interstitial F in amorphous In-Ga-Zn oxide (In:Ga:Zn = 10:1:1), at a site where it rests at charge -1 as a fluoride ion, with F bonded to In at 2.19 Å, In at 2.28 Å, In at 2.32 Å, Fermi level at the conduction band minimum, against ½F2 | HSE06 (relaxed in HSE06) (remark: a learned potential made the glass; not checked against measurements; one site in one model) | defect formation energy E^f[X^q] for q = -1 -2.33 eV
alpha-alumina in R-3c, #167, cerium dopant on an aluminum site (CeAl) | HSE06 hybrid DFT (remark: less sure for a partly filled d or f shell; a charge may not be stable; the carriers may be the host's own; the host's gap may be too narrow; not checked against measurements) | transition level ε(+/2+) measured from the VBM 0.10 eV | transition level ε(+/2+) measured down from the CBM 8.01 eV
Si36N22C28H54 model of a-SiCN:H at 39 at% H, reaction Si-N + HF → Si-F + H-N of one molecule with one Si-N bond, at one 1.77 Å bond picked for a low transition state, with the attacked Si bonded to 1 H and 3 N, and the leaving N to 1 H and 2 Si at angles of 114° and 126° to the bond | PBE0-D3(BJ) on r²SCAN+rVV10 geometries (remark: the glass is a bond-switching model) | calculated band gap at Γ of the host cell before the molecule is added 5.67 eV | calculated supercell band gap at Γ with the unreacted molecule nearby 5.69 eV | calculated Γ-point band gap of the product supercell 5.69 eV
low-density amorphous InGaZnO4 (5.53 g/cm³), Zn atom (bonded to 4 O; 2.68 Å from the defect) at an O vacancy holding two H (charge +2; as one H on metal and a hydroxyl; the missing O was bonded to 2 In and 1 Zn; nearest metals In at 2.1 Å, In at 2.1 Å, Zn at 2.6 Å, Zn at 3.6 Å and Zn at 3.6 Å) | HSE06 on r²SCAN geometries (remark: such values missed their lab check; a learned potential made the glass) | ⁶⁷Zn quadrupolar coupling constant C_Q 27.5 MHz
In-Ga-Zn oxide (amorphous, 1:2:1 metal atomic ratio), O atom (bonded to 2 Ga and 1 Zn at 1.87 to 2.01 Å), quenched, defect-free, sample ID 1 | r2SCAN meta-GGA (remark: such values missed their lab check; a learned potential made the glass) | nuclear quadrupole coupling constant C_Q of ¹⁷O 4.26 MHz | electric-field-gradient (EFG) asymmetry η 0.82
amorphous HfO2 with 6.7 OH per 100 Å² of surface, reaction O-H* + EtI → O-C2H5* + HI (EtI = iodoethane), lateral cell area 1.19 nm², under 10 Pa of gas | transition-state theory on HSE06-D3(BJ)//r²SCAN+rVV10 (remark: r2SCAN+rVV10 missed its lab check on sticking probabilities; one patch of a glass that a learned potential made; the saddle may be that of another motion) | Ea(from adsorbed state, 250 °C) in the Arrhenius rate law 1.27 eV | log10[k(250 °C)/s⁻¹] for the adsorbed precursor state reacting -0.2 | log10 of the backward rate constant (s⁻¹) at 250 °C 6.2 | log10 of the reactive sticking coefficient at 250 °C -7.6
quartz (silica) in P3221, #154, defect pair of a fluorine dopant on an oxygen site and a germanium dopant on a silicon site (FO–GeSi), charge +1, atom: F with 1 Si at 1.70 Å and 1 Ge at 1.95 Å, part of the defect | r2SCAN meta-GGA | ground-state partial charge on fluorine from Bader analysis -0.83 e
hexagonal vanadium aluminum carbide (V2AlC) in P63/mmc, #194, silicon dopant on a carbon site (Si_C) | r2SCAN meta-GGA (remark: not checked against measurements) | E_sol(Si), μ_Si = E_bulk(Si), μC = E(diamond) 4.21 eV